GGA-PBE predicts that In2AsP (Cm, #8) has an alloy formation enthalpy from the P63mc parent compounds InP and InAs of 6.627 meV/atom.